adsorbed CH3 on Si-terminated Mo5Si3(110) by RPBE//rev-vdW-DF2 (remark: the same calculation in rev-vdW-DF2 missed its lab check) => Ead (negative = bound) -1.79 eV, formation energy w.r.t. CH4(g) + H2(g) 0.58 eV
CF2 on an unpassivated Si0.5Ge0.5(100) film surface, buckled dimers, primitive (2×2) reconstruction, molecular adsorption, coverage 0.82 nm⁻² by r2SCAN+rVV10 (remark: this method missed its lab check; one random arrangement of the alloy) => energy of adsorption, negative when adsorption is favorable -2.20 eV
Sn(iPr)(NMe2)3 adsorbed on bare Cu(111), molecular adsorption, coverage 0.67 nm⁻² by r2SCAN+rVV10 (remark: this method missed its lab check; partly dissociated, with a bond stretched by over 18%; at best metastable, as a reacted form is lower in r2SCAN+rVV10) => energy of adsorption, negative when adsorption is favorable -2.29 eV
acetylacetone (enol) adsorbed on α-quartz SiO2(0001) with 9.7 geminal silanols per nm², coverage 0.70 per nm², intact by RPBE-D3//r2SCAN+rVV10 (remark: the same calculation in r2SCAN+rVV10 missed its lab check) => energy of adsorption, negative when adsorption is favorable -0.51 eV
SiH3(NMe2) adsorbed on aminated monoclinic HfO2(001), with 3.8 bridging NH2 and 3.8 bridging OH per nm², molecular adsorption, coverage 0.95 nm⁻² by RPBE-D3//r2SCAN+rVV10 (remark: not checked against measurements; the surface is metastable, as it has a lower form) => energy of adsorption, negative when adsorption is favorable -0.54 eV
H2S adsorbate on the (110) face of fluorinated rutile SnO2, 4.7 terminal F/nm² and 4.7 bridging F/nm², molecular adsorption, coverage 0.78 nm⁻² by RPA@PBEsol//r2SCAN+rVV10 (remark: not checked against measurements; depends on the slab's thickness) => energy of adsorption, negative when adsorption is favorable -0.21 eV
AlH3(NMe3) adsorbed on Ru(0001), with a full layer of H in fcc hollows, coverage 0.99 per nm², intact by r2SCAN+rVV10 (remark: not checked against measurements) => energy of adsorption, negative when adsorption is favorable -1.44 eV
HN(CH3)2 adsorbed on Al-terminated γ-TiAl(110) by r2SCAN+rVV10//rev-vdW-DF2 (remark: the same calculation in rev-vdW-DF2 missed its lab check; the slab's lower magnetic state isn't used) => Ead (negative = bound) -1.26 eV, formation energy relative to CH4(g), NH3(g) and H2(g) 0.86 eV
W(110) with adsorbed TiF4 and no other surface species or termination layer, molecular adsorption, coverage 0.88 nm⁻² by r2SCAN+rVV10 (remark: this method missed its lab check) => energy of adsorption, negative when adsorption is favorable -2.31 eV
HNMe2 adsorbed on bare bixbyite In2O3(111), molecular adsorption, coverage 0.56 nm⁻² by HSE06-D3//r2SCAN+rVV10 => energy of adsorption, negative when adsorption is favorable -1.39 eV
MoH2Cp2 adsorbed on Mo(110) precovered with 11.4 NH per nm², supercell area of 1.75 nm² by r2SCAN+rVV10//rev-vdW-DF2 (remark: the same calculation in rev-vdW-DF2 missed its lab check on clean surfaces; it may split as it lands) => Ead (negative = bound) -0.94 eV
SiBr2 on Si-terminated tetragonal WSi2(112) by optB88-vdW//rev-vdW-DF2 (remark: the same calculation in rev-vdW-DF2 missed its lab check) => Ead (negative = bound) -2.25 eV, formation energy relative to HBr(g), SiH4(g) and H2(g) -2.52 eV
Ti(NMe2)4 adsorbed on 4H-SiC(0001), with one OH on each top Si atom, coverage 1.02 per nm², intact by ωB97M-V//r2SCAN+rVV10 (remark: not checked against measurements; an idealized termination) => energy of adsorption, negative when adsorption is favorable -0.82 eV
RuO2 adsorbed on O-precovered (20.5 nm⁻²) Al-terminated RuAl(100), supercell area of 1.07 nm² by rev-vdW-DF2 (remark: this method missed its lab check on clean surfaces; the surface itself rearranges; the layer rearranges into a higher form than its reference, and a lower one may exist; an adsorbed state may be short-lived; the layer has a lower arrangement that the search missed; may include a further rebuilding of the surface) => Ead (negative = bound) -1.91 eV, change in adsorption energy relative to the clean surface (positive = weaker binding) 4.40 eV
hexafluoroacetylacetone (enol) adsorbed on bare NiSi(010), in the setting Pnma, whose b is the shortest axis, coverage 0.89 per nm², intact by vdW-DF2 (remark: not checked against measurements; the thin slab distorts; the surface is metastable, as it has a lower form) => energy of adsorption, negative when adsorption is favorable -1.14 eV
adsorbed HfI4 on clean anatase-TiO2(101), molecular adsorption, coverage 0.86 nm⁻² by RPBE-D3//r2SCAN+rVV10 (remark: not checked against measurements) => energy of adsorption, negative when adsorption is favorable -1.64 eV
CH2CHCCH adsorbed on Ir(211) by optB88-vdW//rev-vdW-DF2 (remark: the same calculation in rev-vdW-DF2 missed its lab check) => Ead (negative = bound) -3.96 eV, formation energy w.r.t. CH4(g) + H2(g) 2.83 eV
Si(nPr)Cl3 adsorbed on Si(100)-(2×1), with one OH and one H on each dimer, and every OH on the same side of the row, molecular adsorption, coverage 0.85 nm⁻² by r2SCAN+rVV10 (remark: not checked against measurements) => energy of adsorption, negative when adsorption is favorable -0.51 eV
CH3NCHC(CH2)OH adsorbed on Ni-terminated δ-Ni2Si(100) (axes b < a < c) by r2SCAN+rVV10//rev-vdW-DF2 (remark: the same calculation in rev-vdW-DF2 missed its lab check) => Ead (negative = bound) -2.39 eV, reaction energy of formation from gaseous CH4, H2O, NH3 and H2 4.18 eV
NH3 adsorbed on monolayer MoSe2 (freestanding), molecular adsorption, coverage 0.66 nm⁻² by HSE06-D3//r2SCAN+rVV10 (remark: not checked against measurements) => energy of adsorption, negative when adsorption is favorable -0.20 eV
PF3 adsorbed on Si-terminated CoSi2(111) by RPBE//rev-vdW-DF2 (remark: the same calculation in rev-vdW-DF2 missed its lab check) => Ead (negative = bound) -0.65 eV, formation energy relative to HF(g), PH3(g) and H2(g) -1.66 eV
Ta(110) with adsorbed CO and no other surface species or termination layer, molecular adsorption, coverage 0.81 nm⁻² by vdW-DF2 (remark: the same calculation in r2SCAN+rVV10 missed its lab check) => energy of adsorption, negative when adsorption is favorable -2.09 eV
HBr-adsorbed hydroxylated wurtzite ZnO(0001) slab with 5.6 bridging OH/nm², molecular adsorption, coverage 0.92 nm⁻² by RPBE-D3//r2SCAN+rVV10 (remark: not checked against measurements; the slab has an unscreened polarization field; at best metastable, as a reacted form is lower in r2SCAN+rVV10; a bond of the surface opens) => energy of adsorption, negative when adsorption is favorable -0.20 eV
CO2 adsorbed on hydroxylated bixbyite Y2O3(111), with 3.1 bridging OH per nm², coverage 0.52 per nm², intact by r2SCAN+rVV10 (remark: not checked against measurements) => energy of adsorption, negative when adsorption is favorable -1.78 eV
AlEt3 adsorbed on bare β-Ga2O3(010), molecular adsorption, coverage 0.73 nm⁻² by rev-vdW-DF2//r2SCAN+rVV10 (remark: not checked against measurements; partly dissociated, with a bond stretched by over 18%; counts from the monomer, though the vapour can be largely dimers; the surface is metastable, as it has a lower form; at best metastable, as a reacted form is lower in r2SCAN+rVV10) => energy of adsorption, negative when adsorption is favorable -2.75 eV
CH3OH adsorbed on N/Ti-terminated TiN(100) by rev-vdW-DF2 (remark: this method missed its lab check) => Ead (negative = bound) -0.73 eV, formation energy relative to CH4(g), H2O(g) and H2(g) 0.44 eV
SiMe3(OMe) adsorbed on hydroxylated α-Al2O3(0001), with 15.3 bridging OH per nm², molecular adsorption, coverage 0.73 nm⁻² by r2SCAN+rVV10 (remark: not checked against measurements) => energy of adsorption, negative when adsorption is favorable -0.74 eV
adsorbed MoOCl on Si-terminated Mo3Si(110) by optB88-vdW//rev-vdW-DF2 (remark: the same calculation in rev-vdW-DF2 missed its lab check) => Ead (negative = bound) -5.09 eV, formation energy relative to Mo(s), HCl(g), H2O(g) and H2(g) -1.92 eV
Zr(NEtMe)4 adsorbed on β-Si3N4(0001) with 6.0 NH2 and 6.0 NH per nm², molecular adsorption, coverage 0.67 nm⁻² by ωB97M-V//r2SCAN+rVV10 (remark: not checked against measurements) => energy of adsorption, negative when adsorption is favorable -1.04 eV
MoO2Cl2 on (110)-oriented tetragonal MoSi2 with a mixed Mo/Si terminating layer by rev-vdW-DF2 (remark: this method missed its lab check) => Ead (negative = bound) -3.70 eV, formation energy relative to Mo(s), HCl(g), H2O(g) and H2(g) -4.21 eV
Si2H6 on the Ge(100)-(2×1):H surface, one H on every dimer atom, molecular adsorption, coverage 0.78 nm⁻² by r2SCAN+rVV10 (remark: not checked against measurements) => energy of adsorption, negative when adsorption is favorable -0.37 eV
SiH4 adsorbed on Si-terminated MnP-type RhSi(011) (axes b < a < c) by rev-vdW-DF2 (remark: this method missed its lab check) => Ead (negative = bound) -0.42 eV